Q: What does PBEsol give for O-site C in akimotoite (MgSiO3) [R-3, no. 148] (on 1 of 42 sublattice sites) (remark: doubtful: the cell isn't fully relaxed)?
A: The net spin moment of the cell is 2 μB and the largest spin moment on one atom is 0.918 μB.